DFT results

Sc diffusion along the coincidence interface of Rh(111) with O-terminated α-quartz SiO2(0001), matched at 13:4 surface cells, rotated by 13.9°, SiO2 strained by -1.5% and -1.5% by DFT (PBEsol) (remark: the same calculation in r2SCAN missed its lab check; an idealized interface; metastable, as the host can rebuild around the defect) => energy penalty for substitutional occupancy by Sc relative to its most stable state there 0.10 eV, relative stability of the Sc_Rh–V_Rh pair (energy above the most stable Sc state there) 0.51 eV, energy penalty for Sc as an interstitial or interstitialcy relative to its most stable state there 0.00 eV